Task: estimate the G₀W₀@r²SCAN result for Mg<sub>3</sub>WN<sub>4</sub> (space group Pmn2<sub>1</sub>) (gap: G0W0, wavelength: 589, thickness: 500).
Answer: calculated G₀W₀ quasiparticle gap to which the spectrum is aligned 5.26 eV

Task: estimate the G₀W₀@r²SCAN result for Rb2LiSbCl6 (space group Fm-3m) (gap: G0W0, wavelength: 589, thickness: 500).
Answer: calculated G₀W₀ quasiparticle gap to which the spectrum is aligned 5.04 eV